Calculated properties

| Compound | Symmetry | Case | Theory | Computed band-gap energy [eV] |
|---|---|---|---|---|
| GaAl3Te5 | R32 | - | hybrid DFT (HSE06) | 1.6 |
| S$_{4}$SiV$_{2}$ | Pnma | - | hybrid DFT (HSE06) | 2.7 |
| KSb$_{5}$Ti$_{2}$V | Cmmm | - | r²SCAN+rVV10 | 0.0 |
| CLaO$_{4}$Rb | P$\bar{6}$m2 | - | DFT (r2SCAN) | 3.7 |
| Al$_{2}$As$_{4}$BeSi | I$\bar{4}$2m | - | DD-r²SCANH with spin-orbit coupling | 1.9 |
| Cs3KNa8(BO3)4 | Pmm2 | start: r²SCAN | GW (G0W0@r²SCAN) | 6.4 |
| AlAsGeO$_{6}$ | Pmn2$_{1}$ | - | r²SCAN+rVV10 | 2.1 |
| CdMg$_{4}$Se$_{4}$Te$_{2}$Zn | P2$_{1}$ | - | hybrid DFT (HSE06) | 2.2 |